{"formula": "Au2MgF8", "sg": "P21/c", "case": "conduction electrons", "xc": "r²SCAN + spin-orbit coupling", "Seebeck coefficient at 900 K (doping 1e+18 per cm³) [μV/K]": -799, "Seebeck coefficient at 900 K (doping 1e+19 per cm³) [μV/K]": -601, "Seebeck coefficient at 900 K (doping 1e+20 per cm³) [μV/K]": -402, "Seebeck coefficient at 900 K (doping 1e+21 per cm³) [μV/K]": -202}
{"formula": "CsSbS2", "sg": "P21/c", "case": "conduction electrons", "xc": "r²SCAN + spin-orbit coupling", "Seebeck coefficient at 900 K (doping 1e+18 per cm³) [μV/K]": -646, "Seebeck coefficient at 900 K (doping 1e+19 per cm³) [μV/K]": -448, "Seebeck coefficient at 900 K (doping 1e+20 per cm³) [μV/K]": -250, "Seebeck coefficient at 900 K (doping 1e+21 per cm³) [μV/K]": -64}
{"formula": "AgNa2As", "sg": "Cmcm", "case": "conduction electrons", "xc": "HSE06 + spin-orbit coupling", "Seebeck coefficient at 900 K (doping 1e+18 per cm³) [μV/K]": -598, "Seebeck coefficient at 900 K (doping 1e+19 per cm³) [μV/K]": -403, "Seebeck coefficient at 900 K (doping 1e+20 per cm³) [μV/K]": -218, "Seebeck coefficient at 900 K (doping 1e+21 per cm³) [μV/K]": -86}
{"formula": "SrScO(AsO4)", "sg": "C2/c", "case": "electrons", "xc": "r²SCAN + spin-orbit coupling", "Seebeck coefficient at 900 K (doping 1e+18 per cm³) [μV/K]": -554, "Seebeck coefficient at 900 K (doping 1e+19 per cm³) [μV/K]": -357, "Seebeck coefficient at 900 K (doping 1e+20 per cm³) [μV/K]": -173}
{"formula": "γ-ErH3", "case": "positive charge carriers (holes)", "xc": "r²SCAN + spin-orbit coupling", "remark": "The undoped crystal's own electrons and holes change the coefficient by 10 μV/K or more up to 10¹⁹ per cm³ at 300 K, up to 10²⁰ at 600 K and up to 10²⁰ at 900 K, and the second set's often at heavier doping and lower temperature too. Those values hang on the gap, and on giving electrons and holes the same relaxation time. r2SCAN can close a real gap. In the DFT code and without spin-orbit coupling, HSE06 gives these bands a gap of 0.15 eV", "Seebeck coefficient at 900 K (doping 1e+18 per cm³) [μV/K]": 11, "Seebeck coefficient at 900 K (doping 1e+19 per cm³) [μV/K]": 23, "Seebeck coefficient at 900 K (doping 1e+20 per cm³) [μV/K]": 89}
{"formula": "Y2BaSi3O10", "sg": "P21/m", "case": "conduction electrons", "xc": "r²SCAN + spin-orbit coupling", "Seebeck coefficient at 900 K (doping 1e+18 per cm³) [μV/K]": -543, "Seebeck coefficient at 900 K (doping 1e+19 per cm³) [μV/K]": -346, "Seebeck coefficient at 900 K (doping 1e+20 per cm³) [μV/K]": -162, "Seebeck coefficient at 900 K (doping 1e+21 per cm³) [μV/K]": -47}
{"formula": "SnGaInF6", "sg": "P3m1", "case": "conduction electrons", "xc": "HSE06 + spin-orbit coupling", "Seebeck coefficient at 900 K (doping 1e+18 per cm³) [μV/K]": -642, "Seebeck coefficient at 900 K (doping 1e+19 per cm³) [μV/K]": -445, "Seebeck coefficient at 900 K (doping 1e+20 per cm³) [μV/K]": -258, "Seebeck coefficient at 900 K (doping 1e+21 per cm³) [μV/K]": -117}
{"formula": "RhLaCa3O6", "sg": "R-3c", "case": "conduction electrons", "xc": "r²SCAN + spin-orbit coupling", "Seebeck coefficient at 900 K (doping 1e+18 per cm³) [μV/K]": -859, "Seebeck coefficient at 900 K (doping 1e+19 per cm³) [μV/K]": -660, "Seebeck coefficient at 900 K (doping 1e+20 per cm³) [μV/K]": -462, "Seebeck coefficient at 900 K (doping 1e+21 per cm³) [μV/K]": -262}